[N12] kesterite Cu₂ZnGeTe₄: theoretical widest gap near the Fermi level = 0.407 eV, theoretical gap between filled and empty levels = 0.000 eV
[hybrid DFT (HSE06)] Cd2 Hg1 Se1 Te2 (space group C2, No. 5): theoretical widest gap near the Fermi level = 0.914 eV, theoretical gap between filled and empty levels = 0.914 eV
[DFT (r2SCAN)] Al1 As2 Ga2 P1 (space group P3m1, No. 156): theoretical widest gap near the Fermi level = 1.521 eV, theoretical gap between filled and empty levels = 1.521 eV
[HISS] Cu1 K2 Nb1 S4 (space group Fddd, No. 70), substitutional Pb on the Cu site (Pb_Cu), 1 of 4 replaced: theoretical widest gap near the Fermi level = 1.595 eV, theoretical gap between filled and empty levels = 1.093 eV, net spin moment of the cell = 1 μB, largest spin moment on one atom = 0.214 μB
[hybrid DFT (HSE06)] GeSi7 (space group Pmm2), B substituting for Si (site 2 of 5), 1 in 28: theoretical widest gap near the Fermi level = 0.666 eV, theoretical gap between filled and empty levels = 0.000 eV
[r2SCANh] Cs3LaI6 (space group P42/m): theoretical widest gap near the Fermi level = 4.431 eV, theoretical gap between filled and empty levels = 4.431 eV
[hybrid DFT (HSE06)] I1 O6 Pt1 Rb1 (space group P312, No. 149), neutral Pt interstitial (Ptᵢ), supercell size: 27 atoms: theoretical widest gap near the Fermi level = 1.595 eV, theoretical gap between filled and empty levels = 1.595 eV
[DFT (r2SCAN)] Fr1 I4 Tl3 (space group Cmmm, No. 65), substitutional Mg on the Tl site (Mg_Tl) (site 1 of 2), 1 of 12 replaced (remark: doubtful: the k-mesh, or the interpolation on it, may be too coarse): theoretical widest gap near the Fermi level = 2.943 eV
[hybrid DFT (HSE06)] C2 Ca1 Cd1 O6 (space group R3̄, No. 148), substitutional Ag on the Ca site (Ag_Ca), 1 of 4 replaced: theoretical widest gap near the Fermi level = 3.854 eV, theoretical gap between filled and empty levels = 1.121 eV, net spin moment of the cell = 1 μB, largest spin moment on one atom = 0.536 μB
[DD-RSH-CAM] CsNaC2 (space group Pbcm): theoretical widest gap near the Fermi level = 6.410 eV, theoretical gap between filled and empty levels = 6.410 eV
[hybrid DFT (HSE06)] NiAs-type barium monoxide, substitutional Rb on the Ba site (Rb_Ba), 1 of 18 replaced: theoretical widest gap near the Fermi level = 3.881 eV, theoretical gap between filled and empty levels = 0.000 eV, net spin moment of the cell = 1 μB, largest spin moment on one atom = 0.078 μB; vs measured: undoped BaO (rocksalt, Fm-3m): band gap 4.0 eV
[rev-vdW-DF2] Ge5 S3 Sn1 Te3 (space group P1, No. 1), substitutional Al on the Ge site (Al_Ge) (site 3 of 5), 1 of 10 replaced: theoretical widest gap near the Fermi level = 0.272 eV, theoretical gap between filled and empty levels = 0.000 eV